{"compound": "Au5CuSn6", "space_group": "No. 148", "system": "Zn incorporated on the Au sublattice (site 2 of 3), with 10% zinc", "method": "DFT-PBE", "density of states within about 0.4 eV of the Fermi energy [states/eV per atom]": 0.376}
{"compound": "TaNbN", "space_group": "No. 156", "method": "DFT-PBEsol", "density of states within about 0.4 eV of the Fermi energy [states/eV per atom]": 0.414}
{"compound": "TaW2MoS8", "space_group": "No. 25", "method": "r²SCAN+D3(BJ)", "density of states within about 0.4 eV of the Fermi energy [states/eV per atom]": 0.199}
{"compound": "Ge3Si2C", "space_group": "P3m1", "method": "LAK", "density of states within about 0.4 eV of the Fermi energy [states/eV per atom]": 0.082}
{"compound": "Au2InSn2Sb", "space_group": "P-4m2", "method": "DFT-PBE", "density of states within about 0.4 eV of the Fermi energy [states/eV per atom]": 0.407}
{"compound": "Mg16ScAl12", "space_group": "No. 217", "system": "In incorporated on the Mg sublattice (16-fold site), site fraction 1/16", "method": "DFT-r2SCAN", "density of states within about 0.4 eV of the Fermi energy [states/eV per atom]": 0.373}
{"compound": "Ba2YCu3O8", "space_group": "No. 123", "method": "DFT-PBE", "density of states within about 0.4 eV of the Fermi energy [states/eV per atom]": 0.506}
{"compound": "NbW2", "space_group": "No. 164", "method": "DFT-PBE", "density of states within about 0.4 eV of the Fermi energy [states/eV per atom]": 0.497}
{"compound": "2H-LaBr2", "method": "PBE+D3(BJ)", "remark": "doubtful", "density of states within about 0.4 eV of the Fermi energy [states/eV per atom]": 0.874}
{"compound": "PtSe2", "system": "Bi incorporated on the Pt sublattice in a sheet, with 14.3% bismuth", "method": "DFT-PBE", "remark": "doubtful", "density of states within about 0.4 eV of the Fermi energy [states/eV per atom]": 0.146}
{"compound": "Ag3Pd", "space_group": "Pm-3m", "method": "DFT (LDA)", "density of states within about 0.4 eV of the Fermi energy [states/eV per atom]": 0.270, "enthalpy of mixing ΔH_mix with respect to pure Fm-3m silver and Fm-3m palladium [meV/atom]": -49.52}
{"compound": "α-MoSi2", "system": "Ta incorporated on the Mo sublattice, with 20% tantalum", "method": "SCAN", "density of states within about 0.4 eV of the Fermi energy [states/eV per atom]": 0.213}
{"compound": "EuPtAl3", "space_group": "No. 42", "method": "DFT-PBEsol", "density of states within about 0.4 eV of the Fermi energy [states/eV per atom]": 1.118, "spin polarization around the Fermi energy [%]": 58.90, "largest on-site spin moment [μ_B]": 6.651}
{"compound": "MoFeGa2Ge2", "space_group": "P-4m2", "method": "LDA (VWN)", "density of states within about 0.4 eV of the Fermi energy [states/eV per atom]": 0.725, "spin polarization around the Fermi energy [%]": -25.49, "largest on-site spin moment [μ_B]": 1.607}
{"compound": "CuO", "space_group": "No. 216", "system": "N incorporated on the O sublattice, with 6.25% nitrogen", "method": "revPBE", "density of states within about 0.4 eV of the Fermi energy [states/eV per atom]": 1.008}
{"compound": "HfZr4C2N3", "space_group": "Cm", "system": "neutral H interstitial, 30-atom cell", "method": "rev-vdW-DF2", "density of states within about 0.4 eV of the Fermi energy [states/eV per atom]": 0.253}